Calculated properties

* dissociation of adsorbed RhCl(CO)$_2$ into adsorbed RhCl(CO) and CO on the Al/Rh-terminated RhAl(110) surface bearing 3.0 CH$_3$CH(CH$_2$)CH$_3$ per nm², in-plane cell area 1.01 nm²: harmonic transition-state theory on r2SCAN+rVV10//rev-vdW-DF2 (remark: the same calculation in rev-vdW-DF2 missed its lab check on clean surfaces' barriers; may be too fast, as any rise to the separated fragments isn't counted) log10 of the rate constant of the forward reaction in s⁻¹ at 200 °C 8.9, log10 of the rate constant of the forward reaction in s⁻¹ at 300 °C 9.7, log10 of the rate constant of the forward reaction in s⁻¹ at 400 °C 10.2, log10 γ (reaction probability per gas-phase collision with the surface, no blocking by the layer, 300 °C) 0.0
* the aqueous cleavage of the Si-O bond of Si(CH2OH)(OH)2-OSiH3 (a cluster model of a low-k film or a silane's monolayer) by H3PO4, 3 further explicit waters, etchant at 1 mol/L, an alternative to the lowest path found, associative path: ωB97M-V/C-PCM//B3LYP-D4 (remark: this method missed its lab check) Gibbs free energy of activation ΔG‡ at 25 °C for the greatest climb from the reactants or any previously reached minimum 82.5 kJ mol⁻¹